Crystal  Space group  Method  Calculated density [g/cm³]
monoclinic KHf4Nb2N9  C2/m  revTPSS  7.05